Computed values

DFT-r2SCAN gives MnRh₃Al₂ [P3̄m1] a mean Bader charge (Mn) of 0.85 e, a mean Bader charge (Rh) of -1.61 e and a mean Bader charge (Al) of 2.00 e. DFT-r2SCAN predicts that HfZn₂Al₃ [Cmmm] has a mean Bader charge (Hf) of 0.85 e, a mean Bader charge (Zn) of -0.53 e and a mean Bader charge (Al) of 0.07 e. DFT-r2SCAN predicts that Nb₃Mo [P4/mmm] has a mean Bader charge (Nb) of 0.23 e and a mean Bader charge (Mo) of -0.68 e. r²SCAN+rVV10 predicts that KTlHg₂Cl₆ [C2/c] has a mean Bader charge (K) of 0.86 e, a mean Bader charge (Tl) of 0.74 e, a mean Bader charge (Hg) of 0.91 e and a mean Bader charge (Cl) of -0.57 e. DFT-r2SCAN predicts that Zr₄GaGe [P4/mcc] has a mean Bader charge (Zr) of 0.78 e, a mean Bader charge (Ga) of -1.54 e and a mean Bader charge (Ge) of -1.60 e. DFT-r2SCAN predicts that Mg₅Rh₂ [R3̄m] has a mean Bader charge (Mg) of 1.48 e and a mean Bader charge (Rh) of -3.69 e. r²SCAN+U predicts that CsTl₂Cu₂F₇ [I4/mmm] has a mean Bader charge (Cs) of 0.91 e, a mean Bader charge (Tl) of 0.87 e, a mean Bader charge (Cu) of 1.43 e and a mean Bader charge (F) of -0.79 e. DFT-r2SCAN predicts that MgAu₃Zn [P2₁/m] has a mean Bader charge (Mg) of 1.64 e, a mean Bader charge (Au) of -0.72 e and a mean Bader charge (Zn) of 0.52 e.